[r2SCAN] InGaZnO4 in a low-density amorphous state at 4.75 g/cm³, In atom (bonded to 5 O and 1 H; to 6 O without the defect; 2.12 Å from the defect) at an O vacancy holding one H (charge +1; as H on metal; the missing O was bonded to 3 In; nearest metals In at 1.9 Å, In at 2.1 Å, In at 2.1 Å, Zn at 3.2 Å and Zn at 3.4 Å) (remark: such values missed their lab check, which had only other elements; a learned potential made the glass): quadrupole coupling C_Q of ¹¹⁵In = -242 MHz, field-gradient asymmetry η = 0.55